DFT results

thermal ALD of Rh on Rh(111) using Rh(acac)(CO)2 and Si2H6, doses: 10 Pa for 2 s then 100 Pa for 10 s, with 5 s purges, acac: acetylacetonate | a mean-field microkinetic model on RPBE//rev-vdW-DF2 (worse than guessing on published processes) (remark: this model missed its lab check; the model has no sink for the precursor's carbon, so any that stays limits growth; saturation is unsure, as dense layers rebuild the surface; no growth of Rh, with solid RhSi favoured; that may be false, as this functional puts deposition too far uphill; not yet steady) | net Rh growth per cycle (100 °C) 0.00 atoms/nm²